Crystal, Case, Method, Remark, Result
"bare α-quartz SiO2(0001), closed by siloxane bridges", "reaction H2 → H* + H* (dissociative adsorption), 1.44 nm² cell", transition-state theory on rev-vdW-DF2//r²SCAN+rVV10, r2SCAN+rVV10 missed its lab check on barriers; another bond may react more easily; may be largely strain, "log10 of the rate of crossing the barrier in s⁻¹ (from the gas at 1 Torr, per free site, 100 °C) -40.8; log10 of the rate of crossing the barrier in s⁻¹ (from the gas at 1 Torr, per free site, 200 °C) -31.3; log10 of the rate of crossing the barrier in s⁻¹ (from the gas at 1 Torr, per free site, 300 °C) -25.1; log10 of the rate of crossing the barrier in s⁻¹ (from the gas at 1 Torr, per free site, 400 °C) -20.8"
"Si(001)-(2×1):H surface with SB steps of the rebonded type, bare only at the reaction site", "reaction SiH3Cl(g) → SiH2Cl* + H* (dissociative adsorption) at the two atoms of the upper terrace's last dimer (bare Si and bare Si), periodic surface cell, 4.73 nm²", transition-state theory on HSE06-D3(BJ)//r²SCAN+rVV10, r2SCAN+rVV10 missed its lab check on barriers, "log10 of the rate of crossing the barrier in s⁻¹ (from the gas at 1 Torr, per free site, 400 °C) 2.4; log10 of the rate of crossing the barrier in s⁻¹ (from the gas at 1 Torr, per free site, 600 °C) 2.3; log10 of the rate of crossing the barrier in s⁻¹ (from the gas at 1 Torr, per free site, 800 °C) 2.3; log10 of the rate of crossing the barrier in s⁻¹ (from the gas at 1 Torr, per free site, 1000 °C) 2.3; log10 of the rate constant of crossing the barrier in s⁻¹ (from the adsorbed state, 400 °C) 9.1; log10 of the rate constant of crossing the barrier in s⁻¹ (from the adsorbed state, 600 °C) 9.5"
"Ge(100)-(2×1) with each dimer carrying OH on one atom and H on the other, OH always on the same side of the row", "reaction O-H* + Si2Cl6 → O-Si(SiCl3)Cl2* + HCl (first ligand exchange; SiCl3 = trichlorosilyl), periodic surface cell, 1.28 nm²", transition-state theory on ωB97M-V//r²SCAN+rVV10 with a CCSD(T) cluster correction, r2SCAN+rVV10 missed its lab check on barriers; a barrierless path may exist; a lower path may exist, "log10 of the rate of crossing the barrier in s⁻¹ (from the gas at 1 Torr, per free site, 200 °C) 3.9; log10 of the rate of crossing the barrier in s⁻¹ (from the gas at 1 Torr, per free site, 300 °C) 3.1; log10 of the rate of crossing the barrier in s⁻¹ (from the gas at 1 Torr, per free site, 400 °C) 2.6; log10 of the rate constant of crossing the barrier in s⁻¹ (from the adsorbed state, 100 °C) 7.0; log10 of the rate constant of crossing the barrier in s⁻¹ (from the adsorbed state, 200 °C) 8.1; log10 of the rate constant of crossing the barrier in s⁻¹ (from the adsorbed state, 300 °C) 8.8"
H-covered AlN(0001)-(2×2) surface with N adatoms, "reaction CH3(g) + H* → CH4(g) (abstraction by a radical) at a surface N adatom, periodic surface cell, 1.00 nm²", transition-state theory on rev-vdW-DF2//r²SCAN+rVV10, r2SCAN+rVV10 missed its lab check on barriers; a higher saddle may lie on the way; the barrier may be largely the molecule's release from another site, "log10 of the rate of crossing the barrier in s⁻¹ (from the gas at 1 Torr, per free site, 1100 °C) 3.0; log10 of the rate of crossing the barrier in s⁻¹ (from the gas at 1 Torr, per free site, 1350 °C) 3.3; log10 of the rate of crossing the barrier in s⁻¹ (from the gas at 1 Torr, per free site, 1600 °C) 3.5"